Calculated properties

Within PET-OMat-S (machine-learned potential), a 2D slab of ordered GaSe0.5S0.5 is found to have a wavenumber of the lowest-lying optical phonon at the Brillouin zone centre (negative if imaginary) of 58.09 1/cm.